RPBE run on normal Ga-O bond near the interface of a-Al2O3 on a-InGaZnO4, 2.3 Å into the amorphous InGaZnO4 from interface 1, total charge 0, reaction: among the atoms of Ga-O + H2, a step that breaks Ga-O, In-O, In-O, In-O, Zn-O, Zn-O, Zn-O, O-Al and H-H and forms In-O, In-O, Zn-O, Zn-H, Zn-O, O-H and O-Al (remark: one path at one site in one model; may include a change elsewhere in the stack; not checked against measurements) finished: energy of the initial state relative to the neutral site alone and H2 in the gas = 0.98 eV, energy of the final state relative to the neutral site alone and H2 in the gas = 1.90 eV
r²SCAN run on O vacancy close to the o-Hf0.5Zr0.5O2(100)/a-SiO2 heterointerface, 5.0 Å into the amorphous SiO2 from interface 1, total charge 0, reaction: Si-Si + H2 → Si-H + H-Si (remark: one path at one site in one model; may include a change elsewhere in the stack; not checked against measurements) finished: energy of the initial state relative to the neutral site alone and H2 in the gas = -0.01 eV, energy of the transition state relative to the neutral site alone and H2 in the gas = 1.98 eV, energy of the final state relative to the neutral site alone and H2 in the gas = -0.86 eV
HISS run on an O vacancy near the interface of SiO2 on Si(001) (model 2), 1.4 Å into the Si from interface 1, total charge 0, reaction: Si-Si + H2 → Si-H + H-Si (remark: one path at one site in one model; may include a change elsewhere in the stack; the reactants have a lower arrangement; not checked against measurements) finished: energy of the initial state relative to the neutral site alone and H2 in the gas = 0.14 eV
RPBE run on a regular Si-Ge bond near the interface of SiO2 on Ge(001), 0.2 Å into the amorphous SiO2 from interface 2, total charge 0, reaction: Si-Ge + H2 → Si-H + H-Ge (remark: one path at one site in one model; the reactants have a lower arrangement; not checked against measurements) finished: energy of the initial state relative to the neutral site alone and H2 in the gas = 0.34 eV
r2SCAN+rVV10 run on a-HfO2/a-InGa3Zn2O8 interface with a nearby oxygen vacancy, 5.5 Å into the amorphous HfO2 from interface 2, total charge 0, reaction: the O vacancy + H2 → 2 H on its cations (remark: one path at one site in one model; the start was held apart, and is no minimum; the H2 is bound to the site; may include a change elsewhere in the stack; not checked against measurements) finished: energy of the initial state relative to the neutral site alone and H2 in the gas = 0.59 eV
r²SCAN run on an O vacancy near the interface of amorphous ZrO2 on amorphous SiO2, 1.2 Å into the amorphous ZrO2 from interface 1, total charge 0, reaction: the O vacancy + H2 → 2 H on its cations (remark: one path at one site in one model; the bonds that change differ from those named; the H2 is bound to the site; may include a change elsewhere in the stack; not checked against measurements) finished: energy of the initial state relative to the neutral site alone and H2 in the gas = 0.36 eV, energy of the transition state relative to the neutral site alone and H2 in the gas = 0.43 eV, energy of the final state relative to the neutral site alone and H2 in the gas = -1.21 eV
RPBE run on a-Al2O3/a-InGaZn4O7 interface with a nearby oxygen vacancy, 6.7 Å into the amorphous InGaZn4O7 from interface 2, total charge 0, reaction: the O vacancy + H2 → 2 H on its cations (remark: one path at one site in one model; not checked against measurements) finished: energy of the initial state relative to the neutral site alone and H2 in the gas = 1.20 eV, energy of the transition state relative to the neutral site alone and H2 in the gas = 1.95 eV
HISS run on a-HfO2/a-SiO2 interface with a nearby oxygen vacancy, 0.3 Å into the amorphous HfO2 from interface 1, total charge 0, reaction: the O vacancy + H2 → 2 H on its cations (remark: one path at one site in one model; the H2 is bound to the site; the reactants have a lower arrangement; not checked against measurements) finished: energy of the initial state relative to the neutral site alone and H2 in the gas = 0.61 eV